Simulation summary

## adsorbate-free GaN(11-20), reaction B(C2H5)3(g) → B(C2H5)2* + C2H5* (dissociative adsorption; B(C2H5)2 goes to the N atom and C2H5 to the Ga atom) at two bonded surface atoms (bare Ga and bare N), slab area 1.14 nm² per cell
transition-state theory on HSE06-D3(BJ)//r2SCAN+rVV10 results
remark: r2SCAN+rVV10 missed its lab check on barriers
decadic logarithm of the unimolecular rate constant (s⁻¹) for reaction of the adsorbed complex at 700 °C: 11.0
decadic logarithm of the unimolecular rate constant (s⁻¹) for reaction of the adsorbed complex at 900 °C: 11.4
decadic logarithm of the unimolecular rate constant (s⁻¹) for reaction of the adsorbed complex at 1100 °C: 11.7

## α-cristobalite SiO2(101) with 4.9 Cl per nm², etch step (*O)3SiCl + HF(g) + HF(g) → (*O)2SiClF + *OH + HF(g) (HF breaking the Si-O back bond, with a second HF as the proton's relay), 1.63 nm² cell
transition-state theory on rev-vdW-DF2//r2SCAN+rVV10 results
remark: r2SCAN+rVV10 missed its lab check on barriers; the products lie above the transition state
decadic logarithm of the barrier-crossing rate constant in s⁻¹ from the adsorbed state at 25 °C: -6.0
decadic logarithm of the barrier-crossing rate constant in s⁻¹ from the adsorbed state at 250 °C: 1.5
decadic logarithm of the barrier-crossing rate constant in s⁻¹ from the adsorbed state at 600 °C: 5.5